Computed values

1. InGa2AlSb4 (space group R3m), neutral Al-on-Ga antisite (site 1 of 2), 32-atom cell, from the pure elements: PBEsol defect formation energy 0.02 eV
2. TaSTe (space group I-4m2), neutral Ta interstitial, 24-site supercell: r²SCAN maximum change in position of a host atom 0.268 Å